DFT results

Q: What does rev-vdW-DF2//r2SCAN+rVV10 give for the reaction Li* + F* + pyridine(g) → Li vacancy + LiF(py)(g) (py = pyridine) at a top Li atom (originally bonded to 5 F) on (100) LiF surface (1.18 nm² surface cell) (remark: not checked against measurements)?
A: The overall reaction energy, normalised to the number of atoms removed is 2.86 eV.

Q: What does r2SCAN give for Mn in an interstitial position in wurtzite AlN (P6₃mc, hexagonal) (remark: a lower state may be missing)?
A: The local magnetic moment on the Mn atom in charge state -1, within its PAW sphere is 1.82 Bohr magnetons.